Computed values

Formula  Space group  System  Functional  Remark  Result
a-SiO2 on a-InGaZnO4  -  Ga atom (bonded to 4 O at 1.82 to 1.90 Å; 3.8 Å from the defect's centre; 2.8 Å into the amorphous InGaZnO4 from the interface) at interstitial O (charge 0; 6.2 Å into the amorphous InGaZnO4 from the interface) in a stack  HSE06  one small model of the interface; includes a wider rearrangement of the stack; atoms move off their sites  intrinsic-atomic-orbital (IAO) charge of Ga (ground state) 1.02 e
bare Ir(111)  -  reaction RuCp2 → Ru(C5H5)* + C5H5* (dissociative adsorption), 1.02 nm² cell  r2SCAN+rVV10  -  zero-point correction to the adsorption energy before reaction -0.01 eV
C-site vacancy in the interface region of Al2O3 on a 4H-SiC(0001) substrate  -  5.9 Å into 4H-SiC from interface 2 (C face, (000-1), 4H-SiC/Al2O3), site bonded to 4 Si  HSE06  one site in one model; shallow levels aren't counted  stable charge with the Fermi level at the VBM of 4H-SiC 2 e; stable charge with the Fermi level at the CBM of 4H-SiC -2 e
reaction Ru(cymene)(chd)* → Ru(cymene)* + chd* on Ru(0001) precovered with 7.5 O per nm²  -  1.59 nm² cell, chd: 1,3-cyclohexadiene, cymene: p-cymene  rev-vdW-DF2  this method missed its lab check on clean surfaces' barriers; includes a transfer of charge that depends on the cell, and is probably overstated; the path may rise further; only an estimate, as no saddle converged  activation barrier from the adsorbed reactant 0.94 eV
Ta5N6  P6_3/mcm  V_Ta–C complex, the lowest of the inequivalent Ta sites, C next to 1 N, host N/Ta displaced off the lattice sites  r2SCAN  not checked against measurements; the real crystal is probably full of vacancies, unlike this ideal one; a site further from the vacancy may bind it more  binding energy of interstitial C to the vacancy (positive if they attract, without zero-point energy) -0.21 eV; binding energy of interstitial C to the vacancy (positive if they attract, with zero-point energy) -0.21 eV
CH3CH2O on Rh(111) precovered with C5HF6O2 (hfac) at 1.3 per nm²  -  1.57 nm² cell, hfac: hexafluoroacetylacetonate  rev-vdW-DF2  -  shortest bond from adsorbate O to surface Rh 2.11 Å; C-H bond length within the adsorbate 1.10 Å; C-C bond length within the adsorbate 1.51 Å; C-O bond length within the adsorbate 1.45 Å
unsupported ultrathin film of alpha-phase Al2O3 (corundum, R-3c) consisting of 8 cation layers parallel to (01-12)  -  nitrogen incorporated at both surfaces, 1 × (2 N replacing 3 O) per side in each 24 Å² surface cell, axes of the 4.8 × 4.8 × 13.0 Å cell  one-shot HSE06 on r2SCAN+rVV10 orbitals and geometries  not checked against measurements; the k-mesh can miss a band edge  electron affinity (from the bulk band edge, mean of both faces) 0.13 eV
the reaction Hf(cyclo[CCHCHCHCH])CpCl* → Hf(cyclo[CCHCHCHCH])(Cp)* + Cl* on Hf/N-terminated HfN(100)  -  -  harmonic transition-state theory on rev-vdW-DF2  this method missed its lab check on barriers  log10 of the forward rate constant in s⁻¹ (200 °C) 1.2; log10 of the forward rate constant in s⁻¹ (300 °C) 3.1; log10 of the forward rate constant in s⁻¹ (400 °C) 4.5; log10 of the backward rate constant in s⁻¹ (300 °C, per site at unit coverages) 5.7